First-principles data

## MgCd3Zn2S6 (P3m1), under biaxial strain of +2% in the (0001) plane
GGA-PBE results
mean atomic volume: 24.2 Å3/atom

## GeSi5N8 (I-4), uniaxial strain ∥ [110]: +1.5%, transverse dimensions constant
SevenNet-l3i5 (machine-learned potential) results
strain energy: 3.207 meV atom⁻¹
uniaxial stress (tension positive): 6.746 GPa